DFT results

1. Si on C's site near the interface of nitrided SiO2 on the polar faces of 4H-SiC, 0.4 Å into the 4H-SiC from interface 2, the C face, (000-1), of 4H-SiC against nitrided SiO2, at a site bonded to 1 O + 3 Si: HSE06 (remark: one site in one model; one charge is only metastable; a charge may be bound only by the small cell; this method missed its lab check) ε_vert(-2 → -1) − E_VBM of 4H-SiC 3.39 eV, energy gained by relaxing the defect in charge state -1 from the geometry of charge state -2 0.59 eV, mass-weighted displacement ΔQ between charge states -1 and -2 1.7 amu^½ Å